First-principles data

ReWS₄ (P2₁/m), under 6 GPa pressure / LDA / N(E) within ~0.4 eV of E_F 0.284 states/eV per atom
Si₂CGe (P4̄m2), -1% biaxial strain parallel to (001) / PBE / lattice strain perpendicular to the (001) planes 0.664 %